First-principles data

At the r2SCAN+rVV10 level, anatase-phase TiO<sub>2</sub> with 2 Y substituted for Ti and 1 O atom removed in a cell of 8 formula units (relaxed to zero stress, lowest-energy configuration sampled, SG P1, axes as in ideal anatase, a ≤ b) (remark: not checked against measurements; the anatase cell is probably only metastable; the anatase cell is partly reconstructed; an anion lies between two sites, so this means little; includes local shifts around the defects) shows an average polar shift of Ti in the a direction of 0.047 angstrom, an average polar shift of Ti in the b direction of 0.003 angstrom, a c component of the average Ti polar displacement of 0.054 angstrom and a P<sub>ionic</sub> from formal oxidation states of 12.3 μC/cm².
At the r2SCAN+rVV10 level, a free-standing (101) film of 5 cation layers cut from tetragonal (P42/nmc) Hf0.5Zr0.5O2 (indexed on a 3.6 × 3.6 × 5.2 Å cell, Hf and Zr in alternate planes, with 1 NH3 taken up on each face per 45 Å² cell) (remark: not checked against measurements; it may have no barrier to the lower form; sensitive to the arrangement of H; only metastable) shows a bulk-referenced out-of-plane strain between cation planes 1 and 2 (labeled from the higher-vacuum-level side) of -0.7 %, a bulk-referenced out-of-plane strain between cation planes 2 and 3 (labeled from the higher-vacuum-level side) of 0.1 %, a bulk-referenced out-of-plane strain between cation planes 3 and 4 (labeled from the higher-vacuum-level side) of -0.2 % and a bulk-referenced out-of-plane strain between cation planes 4 and 5 (labeled from the higher-vacuum-level side) of -0.7 %.
According to DFT-r2SCAN, an O atom (bonded to 3 In and 1 Zn; 3.35 Å from the defect) at interstitial H (charge -1; as a hydroxyl; nearest metals In at 2.7 Å, In at 2.8 Å, In at 2.8 Å, Ga at 2.8 Å and Ga at 2.9 Å) in amorphous InGaZnO4 of low density (4.75 g/cm³) (remark: such values missed their lab check; a learned potential made the glass; it may ionize in a larger cell; metals trap two of the electrons, and in HSE06 such forms are almost never as stable as charge +1; includes a lasting rearrangement of the glass; the sign means little, as η is near 1) has an oxygen-17 quadrupolar coupling C_Q of 1.64 MHz and an EFG tensor asymmetry of 0.97.
According to DFT (LDA), single-layer In<sub>2</sub>S<sub>3</sub> with an α-In<sub>2</sub>Se<sub>3</sub>-type structure (at -2% biaxial strain, in a form with sixfold metals and the middle anion centred (AbCaB), on the polar form's lattice) (remark: not checked against measurements) has a total energy referenced to the polar state of -86.40 meV per 5-atom cell.
At the rev-vdW-DF2 level, SiF* + H* → HF* + Si* on Ir(111) (remark: this method missed its lab check) shows an activation barrier with respect to the separately adsorbed reactants of 2.29 eV.
At the LAK ΔSCF on r2SCAN geometries level, a metal with a share of the trapped electrons at an O vacancy (charge 0) in amorphous In-Ga-Zn-O (In:Ga:Zn = 1:1:4) (remark: not checked against measurements; a learned potential made the glass) shows a mean Zn 2p core-level binding-energy shift over 13 Zn sites (relative to the Zn mean in the defect-free film) of 0.14 eV, a Zn 2p binding energy minus its mean value in the defect-free film (minimum over 13 Zn sites) of -0.16 eV, a Zn 2p chemical shift with respect to the average Zn 2p binding energy in the defect-free film, highest of 13 sites where that atom is zinc of 0.80 eV and a Zn 2p ΔBE spread (1σ over the 13 selected sites that are Zn) of 0.30 eV.
At the HSE06 (partly with r2SCAN force constants) + T-matrix and Boltzmann transport level, Co<sub>Ga</sub> in GaAs (charge state -1, 3 unpaired electrons, free-carrier scattering neglected, defect concentration 1 × 10²⁰ cm⁻³) (remark: the same calculation in r2SCAN missed its lab check on dopants that give free carriers; the defect's scattering is probably a little low; leaves out scattering by the defect's spin or reorientation; the change in the bonds probably reaches beyond the atoms calculated) shows a κ<sub>lat</sub>(200 K) of 61.8 W/(m·K), a κ<sub>lat</sub>(400 K) of 29.9 W/(m·K) and a κ<sub>lat</sub>(600 K) of 19.3 W/(m·K).
At the B3LYP-D4/C-PCM level, the third saddle point along the reaction coordinate for Ge–Si cleavage by OH⁻ in water (SiGe modeled as a Ge(GeH<sub>3</sub>)(SiH<sub>3</sub>)(OH)-SiH<sub>3</sub> cluster) (3 further explicit waters, etchant at 1 mol/L, associative path; at this point: H transfer) shows a distance between the central Ge and the leaving Si of 4.108 angstrom and a modulus of the imaginary frequency ω<sub>i</sub> of 1187 cm^-1.
According to transition-state theory on optB88-vdW//r2SCAN+rVV10, Si2H6 adsorbed on Si<sub>0.5</sub>Ge<sub>0.5</sub>(100)-2×1 surface with one hydrogen atom bonded to each end of every dimer (cell footprint 1.22 nm²) (remark: not checked against measurements; one random arrangement of the alloy) has a base-10 logarithm of the rate constant for desorption of the intact molecule in s⁻¹ at 150 °C of 11.3, a base-10 logarithm of the rate constant for desorption of the intact molecule in s⁻¹ at 250 °C of 12.2, a base-10 logarithm of the rate constant for desorption of the intact molecule in s⁻¹ at 350 °C of 12.7 and a base-10 logarithm of the rate constant for desorption of the intact molecule in s⁻¹ at 450 °C of 13.0.
At the harmonic transition-state theory on r2SCAN+rVV10//rev-vdW-DF2 level, the bond scission of adsorbed CH<sub>3</sub>NH<sub>2</sub> that gives CH<sub>3</sub>NH* and H* on copper (111) (remark: the same calculation in rev-vdW-DF2 missed its lab check on barriers) shows a log10 of the forward rate constant in s⁻¹ at 200 °C of -1.8, a log10 of the forward rate constant in s⁻¹ at 300 °C of 0.8, a log10 of the forward rate constant in s⁻¹ at 400 °C of 2.6, a log10 of the reverse rate constant in s⁻¹ at 300 °C, per site at unit coverages of 4.1 and a common logarithm of the reaction probability per molecule striking the surface from the gas at 300 °C of -7.3.
At the PBE0-D3(BJ)//ωB97X-D3(BJ) level, the gas-phase dissociative electron attachment e⁻ + ZrCl2(NEtMe) → ZrCl2 + NEtMe⁻ (remark: not checked against measurements) shows a thermodynamic energy threshold E<sub>thr</sub> at 0 K of 3.51 eV.
According to r2SCAN + a Boltzmann size-effect model, Heusler LiRhGa<sub>2</sub> (monocrystalline, zero surface specularity, mean over crystallographic orientations) (remark: not checked against measurements; its bulk resistivity comes from a calculation that missed its lab check) has a thin-film resistivity at 295 K and 5 nm thickness of 24.4 μΩ cm, a thin-film resistivity at 295 K and 10 nm thickness of 20.3 μΩ cm, a thin-film resistivity at 295 K and 20 nm thickness of 18.3 μΩ cm and a thin-film resistivity at 295 K and 50 nm thickness of 17.2 μΩ cm.
At the harmonic transition-state theory on rev-vdW-DF2 level, BH<sub>3</sub>* + F* → BH<sub>2</sub>* + HF* on Mo(110) (7.1 F/nm² precoverage) (1.12 nm² of surface per periodic cell) (remark: this method missed its lab check on clean surfaces' barriers; the layer rearranges into a higher form than its reference, and a lower one may exist; an adsorbed state may be short-lived) shows a log10 of the reverse rate constant in s⁻¹ at 300 °C, per site at unit coverages of 10.7.
According to RPBE//r2SCAN+rVV10, the reaction Si2H6(g) → SiH3* + SiH3* (dissociative adsorption; SiH3 goes to the Si atom and SiH3 to the Ge atom) at the two atoms of one dimer (bare Si and bare Ge) on otherwise H-covered Si0.75Ge0.25(001)-2×1, strained to the lattice of Si (−1.0%) (2.36 nm² cell) (remark: not checked against measurements; one random arrangement of the alloy) has an E<sub>ads</sub> before reaction (negative = bound) of 0.15 eV and an energy change on going from the separated reactants to the product of -1.51 eV.
At the ωB97X-D3(BJ) level, gaseous Sn(SiCl3)Cl3 (name: trichloro(trichlorosilyl)tin) shows a zero-point vibrational energy of 0.278 eV and a harmonic wavenumber of the highest-frequency mode of 632 cm^-1.
At the r2SCAN-D4//ωB97X-D3(BJ) level, the gas-phase dissociative electron attachment e⁻ + HfCl3(NHMe) → HfCl3 + NHMe⁻ (remark: not checked against measurements) shows a thermodynamic energy threshold E<sub>thr</sub> at 0 K of 3.98 eV.
At the r2SCAN-D4/SMD//B3LYP-D4 with no outer waters level, the reaction of [TiO(H<sub>2</sub>O)<sub>5</sub>]²⁺ with NH<sub>2</sub>OH in water to give [Ti(NH<sub>2</sub>O)(OH)(H<sub>2</sub>O)<sub>4</sub>]²⁺ and H<sub>2</sub>O (ligand, in any protonation state: hydroxylamine) (remark: not checked against measurements, and ωB97M-V/SMD's mean absolute error on binding constants is 8.1 log units) shows a logarithm of the equilibrium constant (log_10 K) at 25 °C of 11.6.
At the HSE06//r2SCAN+rVV10 level, fluorinated α-Al2O3(0001), with 15.3 bridging F per nm², after adsorbing 2.9 HF per nm² (1.37 nm² cell) (remark: a rebuilt layer, which a real surface needn't reach) shows a vacuum level shift relative to the unmodified surface, referenced to the electrostatic potential deep in the slab of -0.29 eV.
At the rev-vdW-DF2 level, TiCpCl adsorbed on Al-terminated γ-TiAl(110) shows a Ti–Cl bond length in the adsorbate of 2.48 angstrom.
According to DFT-HSE06, C<sub>Si</sub> in β-Si<sub>3</sub>N<sub>4</sub> (charge +1, spin 1/2, about Cs symmetry, nucleus: Si with 4 N at 1.73 to 1.75 Å, 3.35 Å from the atom with the most spin, mean of 2 alike) has a spin density integrated over the atom's Voronoi cell of 0.000 electrons and a d contribution to the site's PAW-sphere spin magnetisation of 0.001 electrons.
At the HSE06 on r2SCAN geometries level, an O atom (bonded to 3 In and 1 Ga; 2.72 Å from the defect) at an O vacancy (charge 0; the missing O was bonded to 2 In and 2 Ga; nearest metals In at 1.9 Å, Ga at 2.2 Å, In at 2.3 Å, Ga at 2.4 Å and In at 2.9 Å) in amorphous In-Ga-Zn-O (In:Ga:Zn = 3:2:1) (remark: such values missed their lab check; a learned potential made the glass) shows an oxygen-17 quadrupolar coupling C_Q of 1.69 MHz.
According to B2GP-PLYP-D3(BJ)//ωB97X-D3(BJ), electron-impact ion-pair formation from gas-phase C<sub>2</sub>H<sub>5</sub>I giving CH<sub>3</sub>CHI⁺ and H⁻ (parent molecule: iodoethane) (remark: not checked against measurements) has a thermodynamic energy threshold E<sub>thr</sub> at 0 K of 11.17 eV.
According to ωB97M-V/SMD//B3LYP-D4, the first transition state in the aqueous cleavage of the Si-N bond of Si(NH2)3-N(CH3)2 (a cluster model of SiCN) by acid hydrolysis with H3O⁺ (3 further explicit waters, etchant at 1 mol/L, associative path; at this point: Si-O forms) has a Si(central)–N(leaving) Wiberg index of 0.51, an IAO atomic charge at the Si centre of 1.72 e, a leaving N atom charge (IAO) of -0.47 e and a WBI of the forming Si–O bond of 0.17.
At the a collision-limit estimate on r2SCAN-D4//PBE0-D3(BJ) level, the gas-phase reaction XeF2 → XeF + F (remark: not checked against measurements) shows a log10 of an upper bound on the high-pressure rate constant in s⁻¹ at 200 °C of -8.9, a log10 of an upper bound on the high-pressure rate constant in s⁻¹ at 300 °C of -4.3 and a log10 of an upper bound on the high-pressure rate constant in s⁻¹ at 400 °C of -1.0.
At the DFT-r2SCAN level, wurtzite AlN with Ca on 25% of the cation sites and Ta on 12.5% of the cation sites (stress-free, one quasi-random Al30Ca12Ta6N48 cell, single domain) (remark: not checked against measurements) shows a piezoelectric coefficient e<sub>33</sub> of 1.97 C m⁻², a piezoelectric coefficient e<sub>31</sub> of -0.40 C m⁻², a piezoelectric coefficient e<sub>15</sub> of -0.28 C m⁻² and a thin-film piezoelectric stress constant e31,f (clamped) of -1.82 C m⁻².
According to r2SCAN+rVV10, MgCp2 adsorbed on bare bixbyite In2O3(111) (molecular adsorption, coverage 0.56 nm⁻²) (remark: partly dissociated, with a bond stretched by over 18%) has a surface distortion energy of 0.53 eV, a deformation energy of the adsorbate of 1.79 eV, an adsorbate-surface interaction energy E<sub>int</sub> at the adsorbed geometry of -4.30 eV and an adsorption energy contribution from nonlocal vdW correlation of -0.59 eV.
At the r2SCAN molecular dynamics level, the recoil ejection of SiH from the surface of Si(100)-(2×1), with one NH2 and one H on each dimer, and every NH2 on the same side of the row (single trajectory, recoil energy 9.659 eV, whole SiH group kicked along the outward surface normal, 3 Si–Si bonds to the surface, group's Si atom 2.28 Å below the topmost atom, 1.18 nm² cell, 0 K) shows a sphere-integrated magnetic moment on the SiH fragment after 80.19 fs of 0.13 μB, a sphere-integrated magnetic moment on the SiH fragment after 102.65 fs of 0.20 μB and a sphere-integrated magnetic moment on the SiH fragment after 131.22 fs of 0.26 μB.
At the r2SCAN on HSE06 geometries level, C<sub>i</sub> in baddeleyite (ZrO<sub>2</sub>) (charge +3, spin 1/2, about C1 symmetry, nucleus: C with 3 O at 1.35 to 1.39 Å and 3 Zr at 2.65 to 2.76 Å, part of the defect and with the most spin) (remark: this charge is never the stable one; in a test radical the isotropic part was over 25% off the all-electron value) shows a carbon-13 contact hyperfine coupling of 483 MHz and an axial component b of the carbon-13 hyperfine tensor (A∥ = a + 2b) of 63.5 MHz.
At the a collision-limit estimate on r2SCAN-D4//PBE0-D3(BJ) level, the gas-phase reaction Si(NMe2)3(hfac) → Si(NMe2)3 + hfac (hfac: hexafluoroacetylacetonato) (remark: not checked against measurements) shows a log10 of an upper bound on the high-pressure rate constant in s⁻¹ at 200 °C of -26.2, a log10 of an upper bound on the high-pressure rate constant in s⁻¹ at 300 °C of -17.8 and a log10 of an upper bound on the high-pressure rate constant in s⁻¹ at 400 °C of -11.8.
According to DFT (LDA), (Mg, Hf)-codoped w-AlN with Mg on 8.33% and Hf on 8.33% of cation sites (zero external stress, single Al<sub>40</sub>Mg<sub>4</sub>Hf<sub>4</sub>N<sub>48</sub> SQS cell, lowest-lying free (unconstrained) switching path found, 48-f.u. cell) (remark: not checked against measurements) has a ferroelectric switching barrier of 83.8 meV per formula unit.
At the r2SCAN-D4/SMD//B3LYP-D4 level, aqueous acid attack by H<sub>3</sub>O⁺ on cluster-modeled Ta<sub>2</sub>O<sub>5</sub> (TaO(OH)<sub>2</sub>-OTaO(OH)<sub>2</sub>) with hydrolytic Ta-O bond rupture (hydrolytic pathway, 1 M etchant, 3 added explicit waters) (remark: this method missed its lab check; the change with temperature is unreliable; the metal has fewer neighbors than in many solids, so may react far more easily than its film; the metal may hold too few waters; ωB97M-V's barriers on metals are below measured ones; forms with a further bridge, which can be much lower, were left out) shows a log10(k<sub>Eyring</sub>/s⁻¹) per bond at 80 °C with 1 mol/L etchant of 1.6 and a log10(k<sub>Eyring</sub>/s⁻¹) per bond at 160 °C with 1 mol/L etchant of 3.6.
At the HSE06-D3(BJ)//r2SCAN+rVV10 level, the reaction O-H* + (O)2GaMe* → (O)3Ga* + CH4 (later ligand exchange; following O-H* + GaMe3 → O-GaMe2* + CH4 and then O-H* + O-GaMe2* → (O)2GaMe* + CH4; the grafted Ga is bonded to two O and two OH of the surface) on hydroxylated β-Ga2O3(010), with 5.8 terminal OH and 5.8 bridging OH per nm² (1.37 nm² cell) (remark: not checked against measurements) shows a reaction energy including product desorption of 0.63 eV, a surface reaction energy excluding product desorption of 0.39 eV and a ΔE<sub>des</sub> of the gaseous product of 0.24 eV.